Ni3In2Bi (P6/mmm, hexagonal) / SevenNet-0 (machine-learned potential) / minimum optical phonon frequency ω_min at the Γ point (imaginary modes negative): 27.59 cm⁻¹
TaNbCuNi (P4mm, tetragonal) / LDA / formation energy from the elements: -0.03 eV/atom